Calculated properties

Sc$_2$LuAlO$_6$ (R3, #146) by SevenNet-l3i5 (machine-learned potential) => average volume per atom 11.4 Å³ per atom